* Fe₅Ga₃ (space group Cmmm): PBEsol density ρ 8.783 g/cm3, average nearest-neighbor distance 2.437 Å, lattice constant a 5.701 Å, b-axis lattice constant 8.060 Å, c-axis lattice parameter 4.020 Å, mean first-shell distance at the Fe site 2.583 Å
* NiRhF₆ (space group P312): PET-OMat-S (machine-learned potential) V/N 12.0 Å³ per atom
* HfMn2Ga5 (space group I4/mmm), spins alternating (110) planes: BEEF-vdW (remark: doubtful: it includes the strain energy of another functional's geometry) energy relative to the FM-initialized state 147.6 meV per Mn atom
* Zr2C (space group P-3m1): MN15-L theoretical electronic band gap 0.00 eV